r²SCAN+DMFT at 600 K, paramagnetic gives W2N3 (space group P63/mmc) (double counting: following, bands: r2scan, kelvin: 600) a band gap of the paramagnetic state from DMFT of 0.0 eV, a DMFT quasiparticle mass enhancement m*/m_b of 1.03, a Sommerfeld coefficient γ per formula unit from DMFT of 4.4 mJ/(mol K²), a long-time local moment from DMFT of 0.00 Bohr magnetons and a DMFT instantaneous local magnetic moment of 1.611 Bohr magnetons.
PBEsol+DMFT at 600 K with a fixed double counting, paramagnetic predicts that FeRh5Al6 (space group Immm) has a band gap of the paramagnetic state from DMFT of 0.0 eV, a DMFT quasiparticle mass enhancement m*/m_b of 1.22, a Sommerfeld coefficient γ per formula unit from DMFT of 5.3 mJ/(mol K²), a max. local √⟨m_z²⟩ (DMFT) of 1.61 Bohr magnetons and a max. long-lived local moment m_z (DMFT, PM phase) of 0.17 Bohr magnetons.
PBEsol+DMFT at 600 K with no 4f levels on trivalent Ce, paramagnetic gives orthorhombic cerium(III) vanadium(III) oxide a band gap of the paramagnetic state from DMFT of 0.8 eV, a DMFT instantaneous local magnetic moment of 2.132 Bohr magnetons and a long-time local moment from DMFT of 1.92 Bohr magnetons.
r²SCAN+DMFT at 600 K with a fixed double counting, paramagnetic predicts that Co2Al9 (space group P2_1/c) has a band gap of the paramagnetic state from DMFT of 0.0 eV, a DMFT quasiparticle mass enhancement m*/m_b of 1.07, a DMFT instantaneous local magnetic moment of 1.251 Bohr magnetons and a long-time local moment from DMFT of 0.04 Bohr magnetons.
PBEsol+DMFT at 600 K with a fixed double counting, paramagnetic predicts that Pr12Ni6Tl (space group Im-3) (remark: 4f levels left out; 4f moments left out) has a band gap of the paramagnetic state from DMFT of 0.0 eV, a DMFT quasiparticle mass enhancement m*/m_b of 1.00, a Sommerfeld coefficient γ per formula unit from DMFT of 49.0 mJ/(mol K²), a max. local √⟨m_z²⟩ (DMFT) of 1.00 Bohr magnetons and a max. long-lived local moment m_z (DMFT, PM phase) of 0.00 Bohr magnetons.
r²SCAN+DMFT at 600 K with a fixed double counting, paramagnetic predicts that Y2Fe5Ni3B2 (space group P6mm) has a band gap of the paramagnetic state from DMFT of 0.0 eV, a max. local √⟨m_z²⟩ (DMFT) of 2.40 Bohr magnetons and a max. long-lived local moment m_z (DMFT, PM phase) of 1.90 Bohr magnetons.
r²SCAN+DMFT at 600 K with a fixed double counting, paramagnetic predicts that D022 vanadium trialuminide (space group I4/mmm) has a band gap of the paramagnetic state from DMFT of 0.0 eV, a DMFT quasiparticle mass enhancement m*/m_b of 1.22, a Sommerfeld coefficient γ per formula unit from DMFT of 2.1 mJ/(mol K²), a max. local √⟨m_z²⟩ (DMFT) of 1.78 Bohr magnetons and a max. long-lived local moment m_z (DMFT, PM phase) of 0.11 Bohr magnetons.
r²SCAN+DMFT at 600 K with a fixed double counting, paramagnetic predicts that YNi5Ga7 (space group Imm2) has a band gap of the paramagnetic state from DMFT of 0.0 eV, a DMFT quasiparticle mass enhancement m*/m_b of 1.30, a Sommerfeld coefficient γ per formula unit from DMFT of 15.4 mJ/(mol K²), a max. local √⟨m_z²⟩ (DMFT) of 1.00 Bohr magnetons and a max. long-lived local moment m_z (DMFT, PM phase) of 0.10 Bohr magnetons.
PBEsol+DMFT at 600 K with a fixed double counting, paramagnetic gives Fe3GaSi2 (space group P-3m1) (double counting: fixed, bands: pbesol, kelvin: 600) a band gap of the paramagnetic state from DMFT of 0.0 eV, a DMFT quasiparticle mass enhancement m*/m_b of 1.33, a Sommerfeld coefficient γ per formula unit from DMFT of 10.8 mJ/(mol K²), a max. long-lived local moment m_z (DMFT, PM phase) of 0.14 Bohr magnetons and a max. local √⟨m_z²⟩ (DMFT) of 1.60 Bohr magnetons.
r²SCAN+DMFT at 600 K with a fixed double counting, paramagnetic gives Fe5Co4Ge (space group C2/m) a band gap of the paramagnetic state from DMFT of 0.0 eV, a max. local √⟨m_z²⟩ (DMFT) of 2.68 Bohr magnetons and a max. long-lived local moment m_z (DMFT, PM phase) of 2.42 Bohr magnetons.
r²SCAN+DMFT at 600 K with U = 6.6 eV and a fixed double counting, paramagnetic gives Fe5NiB2 (space group I4/mcm) (u: 6.6, double counting: fixed, bands: r2scan, kelvin: 600) a band gap of the paramagnetic state from DMFT of 0.0 eV, a max. long-lived local moment m_z (DMFT, PM phase) of 1.32 Bohr magnetons and a max. local √⟨m_z²⟩ (DMFT) of 2.12 Bohr magnetons.
Experimentally, CuCr2S4 (Fd-3m) has a band gap of 0 eV (spinel, metallic, no gap). PBEsol+DMFT at 600 K with a fixed double counting, paramagnetic predicts that spinel copper thiochromite has a band gap of the paramagnetic state from DMFT of 0.0 eV, a max. local √⟨m_z²⟩ (DMFT) of 3.23 Bohr magnetons and a long-time local moment from DMFT of 2.96 Bohr magnetons.
r²SCAN+DMFT at 600 K with a fixed double counting, paramagnetic gives Ti4AlN2 (space group Cmcm) a band gap of the paramagnetic state from DMFT of 0.0 eV, a DMFT quasiparticle mass enhancement m*/m_b of 1.17, a DMFT instantaneous local magnetic moment of 1.555 Bohr magnetons and a long-time local moment from DMFT of 0.10 Bohr magnetons.
r²SCAN+DMFT at 600 K, paramagnetic predicts that perovskite calcium ferrate(IV) (space group Pnma) has a band gap of the paramagnetic state from DMFT of 0.0 eV.
PBEsol+DMFT at 600 K with a fixed double counting, paramagnetic predicts that VFe (space group Pm-3m) has a band gap of the paramagnetic state from DMFT of 0.0 eV, a DMFT quasiparticle mass enhancement m*/m_b of 2.20, a Sommerfeld coefficient γ per formula unit from DMFT of 31.3 mJ/(mol K²), a max. local √⟨m_z²⟩ (DMFT) of 1.94 Bohr magnetons and a long-time local moment from DMFT of 0.95 Bohr magnetons.
PBEsol+DMFT at 600 K with a fixed double counting, paramagnetic predicts that MoMn2B4 (space group Immm) has a band gap of the paramagnetic state from DMFT of 0.0 eV, a max. local √⟨m_z²⟩ (DMFT) of 2.37 Bohr magnetons and a max. long-lived local moment m_z (DMFT, PM phase) of 1.53 Bohr magnetons.
PBEsol+DMFT at 600 K with a fixed double counting, paramagnetic gives Fe14AlGe (space group Cmmm) a band gap of the paramagnetic state from DMFT of 0.0 eV, a max. local √⟨m_z²⟩ (DMFT) of 2.54 Bohr magnetons and a max. long-lived local moment m_z (DMFT, PM phase) of 2.19 Bohr magnetons.
PBEsol+DMFT at 600 K with a fixed double counting, paramagnetic predicts that Fe3Al2Sn4 (space group Cmcm) has a band gap of the paramagnetic state from DMFT of 0.0 eV, a DMFT quasiparticle mass enhancement m*/m_b of 2.19, a Sommerfeld coefficient γ per formula unit from DMFT of 42.3 mJ/(mol K²), a DMFT instantaneous local magnetic moment of 1.942 Bohr magnetons and a long-time local moment from DMFT of 0.96 Bohr magnetons.
r²SCAN+DMFT at 600 K with a fixed double counting, paramagnetic gives NiSbAs (space group Pmn21) a band gap of the paramagnetic state from DMFT of 0.0 eV, a DMFT quasiparticle mass enhancement m*/m_b of 1.11, a Sommerfeld coefficient γ per formula unit from DMFT of 3.5 mJ/(mol K²), a max. local √⟨m_z²⟩ (DMFT) of 1.01 Bohr magnetons and a max. long-lived local moment m_z (DMFT, PM phase) of 0.05 Bohr magnetons.
PBEsol+DMFT at 600 K with no U on the anions, paramagnetic predicts that grattarolaite (Fe3O3(PO4)) (double counting: following, bands: pbesol, kelvin: 600) has a band gap of the paramagnetic state from DMFT of 3.4 eV, a max. long-lived local moment m_z (DMFT, PM phase) of 4.62 Bohr magnetons and a max. local √⟨m_z²⟩ (DMFT) of 4.66 Bohr magnetons.
PBEsol+DMFT at 600 K with a fixed double counting, paramagnetic gives ScTi3N4 (space group R-3m) (double counting: fixed, bands: pbesol, kelvin: 600) a band gap of the paramagnetic state from DMFT of 0.0 eV, a DMFT quasiparticle mass enhancement m*/m_b of 1.18, a Sommerfeld coefficient γ per formula unit from DMFT of 8.8 mJ/(mol K²), a max. long-lived local moment m_z (DMFT, PM phase) of 0.11 Bohr magnetons and a max. local √⟨m_z²⟩ (DMFT) of 1.45 Bohr magnetons.
PBEsol+DMFT at 600 K with a fixed double counting, paramagnetic predicts that HoMnSn2 (space group P2_1/m) (double counting: fixed, bands: pbesol, kelvin: 600) (remark: 4f levels left out; 4f moments left out) has a band gap of the paramagnetic state from DMFT of 0.0 eV, a max. long-lived local moment m_z (DMFT, PM phase) of 3.16 Bohr magnetons and a max. local √⟨m_z²⟩ (DMFT) of 3.38 Bohr magnetons.
r²SCAN+DMFT at 600 K with a fixed double counting, paramagnetic predicts that VCo (space group I4_1/amd) (double counting: fixed, bands: r2scan, kelvin: 600) has a band gap of the paramagnetic state from DMFT of 0.0 eV and a DMFT quasiparticle mass enhancement m*/m_b of 1.30.
PBEsol+DMFT at 600 K with a fixed double counting, paramagnetic predicts that FeNi7 (space group Fm-3m) has a band gap of the paramagnetic state from DMFT of 0.0 eV, a max. local √⟨m_z²⟩ (DMFT) of 2.86 Bohr magnetons and a max. long-lived local moment m_z (DMFT, PM phase) of 2.65 Bohr magnetons.
PBEsol+DMFT at 600 K with no U on the anions, paramagnetic predicts that pyrochlore Mn2In2O7 (double counting: following, bands: pbesol, kelvin: 600) has a band gap of the paramagnetic state from DMFT of 1.16 eV, a max. long-lived local moment m_z (DMFT, PM phase) of 2.88 Bohr magnetons and a max. local √⟨m_z²⟩ (DMFT) of 3.12 Bohr magnetons.
r²SCAN+DMFT at 600 K with a fixed double counting, paramagnetic predicts that Y3RuGe2 (space group Pnma) has a band gap of the paramagnetic state from DMFT of 0.0 eV, a DMFT quasiparticle mass enhancement m*/m_b of 1.04, a Sommerfeld coefficient γ per formula unit from DMFT of 7.8 mJ/(mol K²), a DMFT instantaneous local magnetic moment of 1.447 Bohr magnetons and a long-time local moment from DMFT of 0.06 Bohr magnetons.
r²SCAN+DMFT at 600 K with a fixed double counting, paramagnetic gives V5Si3N (space group P63/mcm) a band gap of the paramagnetic state from DMFT of 0.0 eV, a DMFT quasiparticle mass enhancement m*/m_b of 1.25, a Sommerfeld coefficient γ per formula unit from DMFT of 18.1 mJ/(mol K²), a max. local √⟨m_z²⟩ (DMFT) of 1.80 Bohr magnetons and a max. long-lived local moment m_z (DMFT, PM phase) of 0.19 Bohr magnetons.
r²SCAN+DMFT at 600 K with a fixed double counting, paramagnetic predicts that Co3Ni (space group P63/mmc) has a band gap of the paramagnetic state from DMFT of 0.0 eV, a max. local √⟨m_z²⟩ (DMFT) of 1.58 Bohr magnetons and a max. long-lived local moment m_z (DMFT, PM phase) of 0.76 Bohr magnetons.
PBEsol+DMFT at 600 K with J = 0.9 eV and a fixed double counting, paramagnetic predicts that MnFeB2 (space group Amm2) (j: 0.9, double counting: fixed, bands: pbesol, kelvin: 600) has a band gap of the paramagnetic state from DMFT of 0.0 eV, a max. long-lived local moment m_z (DMFT, PM phase) of 2.00 Bohr magnetons and a max. local √⟨m_z²⟩ (DMFT) of 2.68 Bohr magnetons.
PBEsol+DMFT at 600 K with a fixed double counting, paramagnetic predicts that ZrVMo (space group Imma) has a band gap of the paramagnetic state from DMFT of 0.0 eV, a DMFT quasiparticle mass enhancement m*/m_b of 1.17, a Sommerfeld coefficient γ per formula unit from DMFT of 10.5 mJ/(mol K²), a max. local √⟨m_z²⟩ (DMFT) of 1.90 Bohr magnetons and a max. long-lived local moment m_z (DMFT, PM phase) of 0.29 Bohr magnetons.
PBEsol+DMFT at 600 K with a fixed double counting, paramagnetic gives CrGa4 (space group Pnnm) a band gap of the paramagnetic state from DMFT of 0.0 eV, a DMFT instantaneous local magnetic moment of 3.934 Bohr magnetons and a long-time local moment from DMFT of 3.74 Bohr magnetons.
PBEsol+DMFT at 600 K with a fixed double counting, paramagnetic predicts that TiV5 (space group P-1) has a band gap of the paramagnetic state from DMFT of 0.0 eV, a DMFT quasiparticle mass enhancement m*/m_b of 1.25, a Sommerfeld coefficient γ per formula unit from DMFT of 24.2 mJ/(mol K²), a max. local √⟨m_z²⟩ (DMFT) of 1.91 Bohr magnetons and a max. long-lived local moment m_z (DMFT, PM phase) of 0.27 Bohr magnetons.